Computed values

[a hydrogen-like model (on r2SCAN's band mass)] sodium strontium indium oxide NaSrInO3 (C2/m, #12), H_i (remark: a hydrogen-like estimate): interstitial hydrogen's donor level below the conduction-band bottom, by HSE06 = 0.03 eV, defect's deepest level by HSE06, from the nearer band edge = 0.03 eV
[r2SCAN+rVV10] Pb4Pt3Sn5O24 (P2): formation energy = -1.31 eV/atom
[r2SCAN+rVV10] tetragonal thallium indium ditelluride: net magnetic moment = 0.00 μB/atom
[r2SCAN] LiMgOF (Pnma): net magnetic moment = 0.00 μB/atom